First-principles data

With binary-encounter-Bethe (BEB) theory on G0W0 levels//ωB97X-D3(BJ), we obtain for gaseous TiCl3(OMe) (name: trichloro(methoxo)titanium) (remark: not checked against measurements) a maximum total electron ionization cross section σ_max of 18.1 Å² and an electron energy at which the ionization cross section peaks of 74 eV.
With r2SCAN, we obtain for a Ga atom (bonded to 4 O; 3.63 Å from the defect) at interstitial H (charge -1; as H on metal; nearest metals Ga at 1.7 Å, Ga at 1.9 Å, Ga at 2.7 Å, Ga at 3.3 Å and Ga at 3.4 Å) in gallium zinc oxide (amorphous, 5 Ga per 1 Zn) (remark: such values missed their lab check; a learned potential made the glass; usually not the lowest form at this charge) a C_Q(⁷¹Ga) of -8.4 MHz and an asymmetry parameter η of the electric field gradient tensor of 0.62.
With r2SCAN, we obtain for an Ag substitutional on Zr in monoclinic zirconium oxide (space group P2₁/c, #14) (net spin 0 μB at charge -1 and 1 μB at charge -2) (remark: such energies were too low in their lab check) a vertical PL energy, conduction band electron captured by the defect at q = -1 of 1.55 eV and a vertical defect-to-conduction-band transition energy, initial charge -2 of 3.57 eV.
Calculations on the reaction Ir(EtCp)(cod)* + O* → Ir(cyclo[C(CH2CH2)CHCHCHCH])(cod)* + OH* on Ir(100) (cod: 1,5-cyclooctadiene) with optB88-vdW//rev-vdW-DF2 (remark: this method puts whole depositions too far uphill; an adsorbate's ring lies on the surface, and has nearly left its metal) yield a reaction energy with each species adsorbed separately of -3.20 eV.
Calculations on the band of the rock of CH3 bonded to C (the 3rd highest in wavenumber of 3 such; one mode per cell) at the reacting site after the step O-H* + Mo(NtBu)2(NMe2)2 → O-Mo(NtBu)2(NMe2)* + HNMe2 on α-cristobalite SiO₂(101) with a single-silanol density of 4.9 nm⁻² (1.6 nm² cell) with r2SCAN+rVV10 (remark: such values missed their lab check in r2SCAN+rVV10; the product may have lower forms; less sure, as it couples to atoms that were held) yield a harmonic vibrational frequency of 569 cm-1 and a ν̃_harm with H replaced by ²H of 505 cm-1.
With transition-state theory with Eckart tunneling on r2SCAN-D4//ωB97X-D3(BJ), we obtain for the gas-phase silylation ScCp2Cl + SiH4 → Sc(SiH3)CpCl + CpH (remark: not checked against measurements) a base-10 logarithm of the limiting high-pressure rate constant k_∞ in cm³ molecule⁻¹ s⁻¹ at 100 °C of -37.6, a base-10 logarithm of the limiting high-pressure rate constant k_∞ in cm³ molecule⁻¹ s⁻¹ at 200 °C of -31.2, a base-10 logarithm of the limiting high-pressure rate constant k_∞ in cm³ molecule⁻¹ s⁻¹ at 300 °C of -26.9 and a base-10 logarithm of the limiting high-pressure rate constant k_∞ in cm³ molecule⁻¹ s⁻¹ at 400 °C of -24.1.
Calculations on the solution-phase reaction SiH₂F(SiH₃) + HOCl → HCl + SiH₂F(OSiH₃) (solvent: water) (undissociated molecules at 1 mol/L in pure water, no explicit solvent) with ωB97M-V/C-PCM//B3LYP-D4 (remark: checked against only a few measurements) yield a reaction free energy at 25 °C of -456.2 kJ mol⁻¹.
With RPBE//rev-vdW-DF2, we obtain for the reaction Ru(hfac)2(CO)2* → Ru(hfac)(CO)2* + hfac* on Ru(0001) precovered with 5.0 H per nm² (1.59 nm² cell, hfac: hexafluoroacetylacetonate) (remark: the search may have missed a lower arrangement of the layer; the clean surface was searched harder than the layer; DFT didn't follow the whole path; the clean surface's value is doubtful; it binds differently on the clean surface; the top lies below the separated reactants or products) a ΔE_a,app (covered − clean), with gas-phase reference states of 0.24 eV.
With LAK ΔSCF on r2SCAN geometries, we obtain for an O atom (neighbours Ga at 2.10 Å (which has 5 O), In at 2.13 Å (6 O), In at 2.15 Å (6 O), In at 2.22 Å (6 O)) in indium gallium oxide (amorphous, 2 In per 1 Ga) (defect-free, quenched sample 5) (remark: not checked against measurements; a learned potential made the glass) a ΔBE(O 1s) relative to the O mean in the defect-free film of -0.28 eV.
Calculations on orthorhombic Pca2_1 ZrO₂:Sc (6.25% of cation sites) with compensating vacancies on 1.56% and additional uncompensated vacancies on 3.12% of the O sites (stress-free, one quasi-random Zr30Sc2O61 cell, uniform polarization reversal through the tetragonal structure) with PBEsol (remark: not checked against measurements) yield a relative energy of the reversed state (initial state = 0, dopants not redistributed) of 9.4 meV per formula unit and a ½ΔP on switching, c-axis component of 50.2 μC/cm².
Calculations on a Pt substitutional on Al in alpha-aluminium oxide (charge -2, spin 1/2, about C1 symmetry, nucleus: Al with 6 O at 1.86 to 1.97 Å, 4.59 Å from the atom with the most spin) with r2SCAN on HSE06 geometries (remark: this charge is never the stable one; the isotropic part lacks core polarization) yield a ²⁷Al Fermi contact coupling A_iso of 7.29 MHz and a b(²⁷Al) = (A_∥ − A_iso)/2 of 0.58 MHz.
With r2SCAN, we obtain for a complex of a S substitutional on O and an In substitutional on Hf in monoclinic hafnium dioxide (charge +3, on the O site with 4 Hf at 2.14 to 2.25 Å) (remark: such values missed their lab check, which had only other elements; the frozen core may make Hf's shifts 10 to 20% too large) an initial-state Hf 4f core-level shift ΔE_B with respect to the perfect crystal for the atom at 3.1 Å from the defect centre of 0.35 eV, an initial-state Hf 4f core-level shift ΔE_B with respect to the perfect crystal for the atom at 3.3 Å from the defect centre of 0.48 eV, an initial-state Hf 4f core-level shift ΔE_B with respect to the perfect crystal for the atom at 3.6 Å from the defect centre of 0.53 eV and an initial-state Hf 4f core-level shift ΔE_B with respect to the perfect crystal for the atom at 4.9 Å from the defect centre of 0.82 eV.
Calculations on S-substituted InN (P63mc, N-site dopant fraction 2.78%, dopant density 8.9×10²⁰ cm⁻³) (periodic array of neutral dopants, at the undoped r2SCAN lattice, no spin-orbit coupling) with LAK on r2SCAN geometries (remark: the same calculation in HSE06 missed its lab check) yield a m_opt,∥c (undoped host, RBA, matched electron concentration) of 0.391 m₀ and an optical mass tensor component normal to c for undoped host bands rigidly filled to the same electron density of 0.425 m₀.
With PBEsol on rescaled r2SCAN geometries, we obtain for decohesion at a (001) layer of zirconium atoms substituting for molybdenum in MoSi₂ (molybdenum disilicide) (space group I4/mmm, #139) (C11b structure, 2.44 Zr per nm² or 1 per 4 primitive cells of the plane, neutral cell, cut between atomic planes 1.33 Å apart, with Si outermost on both sides) (remark: not checked against measurements) a change in work of separation per Zr solute atom vs. the undoped crystal, without surface relaxation of -0.71 eV, an ideal cleavage strength (rigid separation, estimated at the opening where the r2SCAN stress peaks) of 34.0 GPa and a peak traction change Δσ_max/σ_max,0 relative to the pure crystal (estimated at the r²SCAN peak opening) of -5.1 %.
With binary-encounter-Bethe (BEB) theory on Hartree-Fock orbitals with an ωB97M-V threshold, we obtain for gaseous B(OiPr) (name: isopropoxoboron) (remark: this method missed its lab check) a maximum total electron ionization cross section σ_max of 10.6 Å².
Calculations on the gas-phase dissociative ionization e⁻ + Cr(C2Me2)(CO)4 → Cr(CO)4 + MeC≡CMe⁺ + 2 e⁻ (C2Me2: 2-butyne) with r2SCAN-D4//ωB97X-D3(BJ) (remark: not checked against measurements) yield a thermochemical onset at 0 K of 11.17 eV.
Calculations on the band of the O-H stretch of weakly hydrogen-bonded OH bonded to two Zn (the higher in wavenumber of 2 such; one mode per cell) at the reacting site before the step O-MoO2Cl* + H2O → O-MoO2(OH)* + HCl (earlier: MoO2Cl2 binds at O-H and loses Cl as HCl) on amorphous InGaZnO₄ slab bearing 6.9 OH per square nanometer of surface (1.2 nm² cell) with rev-vdW-DF2 (remark: not checked against measurements; one small patch, and a learned potential made the glass) yield a surface-normal component of the infrared intensity per cell of 33 km/mol.
With r2SCAN+rVV10, we obtain for zinc blende GaN with Ca on 33.3% of the cation sites and Nb on 16.7% of the cation sites (stress-free, one quasi-random Ga24Ca16Nb8N48 cell) a cell volume normalized per cation site of 27.55 Å³.
With optB88-vdW on rev-vdW-DF2 geometries, we obtain for an ordered monolayer of the carboxylic acid C9H18O2 (R-COOH → RCOO* + ½ H2, R = octyl) on bare Ti(0001) (4.49 molecules per nm², 1 per cell) (remark: not checked against measurements; r2SCAN+rVV10's magnetism here may be an artefact; a carboxylate has bent over, and binds through its carbon too; without spin, though the layer may be magnetic) a ΔE_rxn per molecule (vs uncoated surface + gas, negative if favourable) of -5.87 eV.
Calculations on the reaction SiBr2I* → SiBrI* + Br* on Si-terminated ZrSi2(021) (axes c < a < b) with RPBE//rev-vdW-DF2 (remark: the saddle is mainly another motion than the bond's breaking) yield an E_a from the adsorbed reactant of 0.24 eV.
Calculations on Mn dissolved in N₅Ta₄ (space group I4/m, #87) (rich limits set by the pure elements or spontaneous vacancies, ignoring other compounds) with optB86b-vdW on r2SCAN geometries (remark: not checked against measurements) yield an equilibrium activation energy for diffusion by the interstitial mechanism, relative to its most stable site (Ta-rich limit) of 5.27 eV and an equilibrium activation energy for diffusion by the interstitial mechanism, relative to its most stable site (N-rich limit) of 6.44 eV.
Calculations on an ordered monolayer of the carboxylic acid C13H23F3O2 (R-COOH → RCOO* + ½ H2, R = 12,12,12-trifluorododecyl) on bare NiAl(110) surface (4.33 molecules per nm², 1 per cell) with optB88-vdW on rev-vdW-DF2 geometries (remark: not checked against measurements; noisy by about 0.05 eV) yield a φ (uncoated substrate) of 4.92 eV.
Calculations on a surface Ge atom (bonded to Cl and Si, and to F and N of the adsorbate; 1.2 Å below the adsorbate-free surface's top heavy atom) beside reacted NF3 (split into FN (on Ge and Si), F (on Si) and F (on Ge)) on Si₀.₅Ge₀.₅(100)-(2×1):Cl with one Cl per dimer atom (coverage 0.82 per nm²) with r2SCAN ΔSCF on r2SCAN+rVV10 geometries (remark: one random arrangement of the alloy; a 3p hole stands in for the 3d one; other products may be lower) yield a Ge 3d5/2 core-level binding energy (CLBE, from the surface's pre-adsorption vacuum level, aligned to one measured peak) of 36.75 eV, a Ge 3d5/2 core-level shift with respect to the substrate line of 1.76 eV, an initial-state part of BE(Ge 3d5/2) − BE(substrate Ge 3d5/2) of 1.02 eV and a final-state component of the Ge 3d5/2 CLS (referenced to the substrate line) of 0.74 eV.
With r2SCAN, we obtain for vacancy-assisted Si migration in MoP (molybdenum phosphide) (space group P6̄m2, #187) (on P's site, paired with a vacancy of P, rich limits set by the pure elements or spontaneous vacancies, ignoring other compounds) (remark: this method missed its lab check; diffusion in real samples may be far faster) a Mo-rich activation energy for diffusion via equilibrium vacancies of 3.77 eV and a P-rich activation energy for diffusion via equilibrium vacancies of 5.19 eV.
Calculations on B diffusion along the coincidence interface of Mo(110) with Ti-terminated TiN(111) (matched at 14:13 surface cells, rotated by 0.8°, TiN strained by 0.2% and -2.7%) with r2SCAN (remark: this method missed its lab check; an idealized interface) yield an activation energy for diffusion along [1̄11] (including any defect formation energy) of 2.25 eV, an activation energy for diffusion along [11̄2] (including any defect formation energy) of 2.25 eV, a minimum activation energy over directions, referenced to bulk diffusion of 0.96 eV and an E_a,gb(min) − E_a,bulk + ΔE_seg of -0.98 eV.
Calculations on a Pt substitutional on Rh in RhSi (rhodium silicide) (space group Pnma, #62) (rich limits set by the pure elements or spontaneous vacancies, ignoring other compounds) with PBEsol on r2SCAN geometries (remark: not checked against measurements) yield a heat of solution of bulk platinum at the Rh-rich limit of 0.21 eV and a heat of solution of bulk platinum at the Si-rich limit of -1.56 eV.
Calculations on a single adatom of W on Cu(111) with one quarter of its top-layer sites taken by Zr with PBEsol (remark: not checked against measurements; the adatom is metastable, as it's lower once it enters or rearranges the surface; the added element's arrangement is assumed) yield an adatom migration barrier for hopping in the most favorable direction of 0.028 eV.
Calculations on gallium zinc oxide (amorphous, 1 Ga per 2 Zn) (defect-free, quenched sample 7) with HSE06 ΔSCF on r2SCAN geometries (remark: such values missed their lab check; a learned potential made the glass) yield a shift of the average ΔBE (O 1s − Ga 2p) from its value in crystalline β-Ga₂O₃ of -0.23 eV and a change in the mean O 1s − Zn 2p binding energy difference relative to crystalline ZnO of -0.30 eV.
Calculations on an In atom (bonded to 5 O; 2.73 Å from the defect) at an O vacancy holding two H (charge +2; as one H on metal and a hydroxyl; the missing O was bonded to 2 In, 1 Ga and 1 Zn; nearest metals Zn at 2.0 Å, In at 2.2 Å, In at 2.3 Å, Ga at 2.5 Å and In at 3.4 Å) in amorphous InGaZnO_x (In/Ga/Zn molar ratio 1/2/1) with LAK on r2SCAN geometries (remark: such values missed their lab check, which had only other elements; a learned potential made the glass) yield a ¹¹⁵In quadrupolar coupling constant C_Q of 91 MHz.
Calculations on rutile GeO2 (P42/mnm) with H on 2.08% of the O sites (1.5×10²¹ cm⁻³) (periodic array of neutral dopants, at the undoped r2SCAN lattice, no spin-orbit coupling) with HSE06 on r2SCAN geometries (remark: not checked against measurements) yield a doping-induced valence band edge shift (aligned at the host cores) of -0.070 eV, a Bloch spectral weight of the VB edge of 96 %, a projection of the VBM state onto H of 0.0 %, a shift of the conduction band minimum on doping, referenced to the host atomic cores of 0.114 eV, a Bloch character retained by the conduction band edge of 95 % and a fraction of the conduction band edge state on hydrogen of 1.3 %.
Calculations on CH₃C(C)NH(a) → CH₃CNH(a) + C(a) on the platinum (111) surface with harmonic transition-state theory on rev-vdW-DF2 (remark: this method missed its lab check on barriers) yield a log10 of the forward rate coefficient in s⁻¹ at 200 °C of 3.0, a log10 of the forward rate coefficient in s⁻¹ at 300 °C of 4.7, a log10 of the forward rate coefficient in s⁻¹ at 400 °C of 5.9 and a log10 of the reverse rate constant in s⁻¹ at 300 °C, per site at unit coverages of 3.1.
Calculations on interstitial H near the interface of GeO2 on Ge(110) (1.3 Å into the amorphous GeO2 from interface 2, bonded to 1 O at charge +1, bonded to 1 O at charge -1, Fermi level at the VBM of Ge, against H2 molecules) with r2SCAN (remark: one site in one model; not checked against measurements) yield a formation energy (q = +1) of 0.09 eV.